Calculated properties

VSe4 in P4/mcc / hybrid DFT (HSE06) / N(E) within ~0.2 eV of EF 0.195 states/eV per atom